zircon-type HfSiO$_{4}$, Si-site P next to H at an interstitial site | DFT-HSE06 (remark: the host may rearrange around P_Si–H_i(-6); some electrons of P_Si–H_i(-6) may be the host's own; P_Si–H_i(-6) may not be converged; some electrons of P_Si(-5) may be the host's own; P_Si(-5) may not be converged) | binding energy (positive if they attract) (Fermi level at the conduction band's bottom) -0.17 eV
MgHgSi$_{2}$As$_{4}$ in I-4, #82, (001) slab, outermost layer a half layer of HgSi, subsurface 2 As | DFT-r2SCAN | mean surface energy 0.85 J/m² | filled surface states above valence top 0.20 eV | empty surface states below conduction bottom 0.42 eV | mean tensile surface stress averaged over directions 0.7 N/m
Ga(IO3)3 in P63, Cl on O's site, site 6c at 0.05 0.22 0.89 | r2SCAN with HSE06 band edges | unpaired electrons (charge +1) 0.00 | unpaired electrons (charge 0) 1 | unpaired electrons (charge -1) 0.00
MgTa$_{2}$O$_{6}$ in P4$_{2}$/mnm, #136, Mg-site Al | r2SCAN with HSE06 band edges (remark: further charges may be stable) | transition level above valence band (+1/0) 3.82 eV | transition level below conduction band (+1/0) 0.58 eV
ordered Zr$_{0.75}$Ti$_{0.25}$N in R-3m, #166, neutral missing N atom, N-rich chemical potential, lattice site 6c, frac. coords. [0, 0, 0.13] | DFT-r2SCAN | defect formation energy 3.2 eV
Heusler ScPd$_{2}$Sn in Fm-3m, #225, pair of Pd_Sc and Sc_Pd antisite defects, charge: 0 | DFT-r2SCAN | energy to exchange two nearby atoms 1.84 eV
Cs5Nb2S4Cl9 in Immm, interstitial H | r2SCAN+rVV10 with HSE06 band edges | transition level above valence band (0/-1) 1.52 eV | transition level below conduction band (0/-1) 1.16 eV
Pa$_{3}$Sb$_{4}$ in I-43d, #220, (100) slab, outermost layer Pa, subsurface 2 Sb | r2SCAN+rVV10 | work function 3.5 eV
ErTiGe in P4/nmm, #129, (001) slab, outermost layer Er, subsurface Ge | DFT-r2SCAN | tensile surface stress averaged over directions 1.3 N/m
Y$_{3}$Co$_{2}$Ge$_{4}$ in C2/m, #12, (001) slab, outermost layer Y, subsurface Co | DFT-r2SCAN | work function 2.9 eV
Li8TaNb7O24 in R3, (10-10) surface, ending in 4 O over Li4Nb4O4, from the bulk band edges | DFT-HSE06 | electron affinity 4.0 eV
BeO, N migration by the interstitial mechanism, wurtzite, charge -1 | CCSD(T) embedded in RPA+ (remark: this method missed its lab check) | migration barrier (in all three dimensions) 1.77 eV
Y2CoCrO6 in P21/c, (11-3) surface, ending in 3 O over O, from the bulk band edges | r2SCAN+U | electron affinity 4.1 eV
Ba$_{3}$CrO$_{5}$ in I4/mcm, #140 | r2SCAN+U | energy above hull 0.0 meV/atom | density 5.81 g/cm³
Sr$_{2}$PtGa in R3m, #160 | r2SCAN+rVV10 | exfoliation energy 40.2 meV/Å² | exfoliation energy 167 meV/atom | layer states at Fermi level 1.00 per eV per atom | layer work function 2.83 eV | layer thickness between outermost nuclei 3.85 Å
Co2Ir3 in R-3m, (0001) surface, ending in Ir over Co, Ir and Co | DFT-r2SCAN | surface energy 1.7 J/m2
RbFe(SeO3)(SeO4) in R-3m, (10-110) surface, ending in O over O, O and Se | r2SCAN+U | outer atoms move out from slab middle (O) -0.58 Å
Cs6GaSb3 in P21/m, neutral Cs vacancy, site 2e at 0.74 0.25 0.22, Cs-rich | r2SCAN+rVV10 | defect formation energy 1.3 eV
Zr$_{2}$Cu$_{2}$In in P4$_{2}$/mnm, #136, pair of Cu_In and In_Cu antisite defects, charge: 0 | DFT-r2SCAN | energy to exchange two nearby atoms 1.69 eV
Ca$_{4}$MgN in Cmcm, #63 | r2SCAN+rVV10 | net moment 0.0 μB/atom
SrNiF$_{6}$ in R-3m, #166, Sr-site Y | r2SCAN with HSE06 band edges (remark: further charges may be stable) | unpaired electrons (charge +1) 0.00 | unpaired electrons (charge 0) 1
cadmoselite (CdSe), Se-site Br, optimal growth conditions for forming the defect | r2SCAN+rVV10 with HSE06 band edges | formation energy with Fermi level in mid gap -0.22 eV
chalcopyrite CdSiAs2 in I-42d, O on As's site | r2SCAN with HSE06 band edges | transition level above valence band (+1/-1) 0.98 eV | transition level below conduction band (+1/-1) 0.45 eV
Cd2TeSe in P-4m2, Se vacancy | r2SCAN+rVV10 with HSE06 band edges (remark: further charges may be stable) | transition level above valence band (+2/0) 0.83 eV | transition level below conduction band (+2/0) 0.52 eV
delafossite CuAlO$_{2}$ in R-3m, #166, Cu on the Al site | r2SCAN with HSE06 band edges (remark: further charges may be stable) | emission width at 300 K (electron capture at charge 0) 0.40 eV
layered perovskite Ca$_{3}$Ti$_{2}$O$_{7}$, Ti on the Ca site, Wyckoff position 8b at (0.19, 0.24, 0.08), most favourable chemical potential limit for the defect | r2SCAN with HSE06 band edges (remark: further charges may be stable) | formation energy with Fermi level in mid gap -2.91 eV
WSe$_{2}$ in P6$_{3}$/mmc, #194, interstitial P (P$_\text{i}$) diffusion, bulk 2H, singly positive | DFT-r2SCAN (remark: r2SCAN's barrier changed by +0.12 eV from the smaller supercell to the larger, so it may not be converged in the cell's size; At the lowest form or the saddle a carrier is only weakly bound, and spreads over much of the supercell) | migration barrier (within the (0 0 1) plane) 1.58 eV | upper bound on the migration barrier (in all three dimensions) 2.11 eV
Nb$_{3}$Te$_{0.25}$Pb$_{0.75}$ in Pm-3n, #223, random solid solution | DFT-r2SCAN | mean nearest neighbour distances (Nb–Te) 2.95 Å | mean nearest neighbour distances (Nb–Pb) 2.99 Å
C17H17ClN2O3 in P-1, Cl vacancy | r2SCAN+rVV10 with HSE06 band edges (remark: Its formation energy is below zero at every Fermi level, so either the crystal takes up this defect in bulk, or a competing phase that would limit it isn't listed) | zero phonon line (hole capture at charge -1) 2.35 eV | relaxation energy (hole capture at charge -1) 0.38 eV | mean phonon energy (hole capture at charge -1) 138 meV | classical barrier to nonradiative capture (hole capture at charge -1) 2.52 eV | emission peak if radiative (hole capture at charge -1) 1.96 eV | emission width at 300 K (hole capture at charge -1) 0.54 eV
Ga1.75Sb0.25O3 in C2/m, random alloy | DFT-r2SCAN (remark: The cell didn't keep the structure that is given, since its atoms moved up to 1.1 Å from their sites, so its values are those of a distorted form) | energy of formation -1.9 eV/atom
monoclinic HfO$_{2}$, Hf-site Sn next to Hf-site Ta | PBE0 (remark: some electrons of Sn_Hf–Ta_Hf(-2) may be the host's own; some electrons of Sn_Hf–Ta_Hf(-3) may be the host's own) | transition level above valence band (-2/-3) 5.96 eV
Ba$_{0.65}$Sr$_{0.35}$MoO$_{4}$ in I4$_{1}$/a, #88, random solid solution | DFT-r2SCAN | volume 16 Å³/atom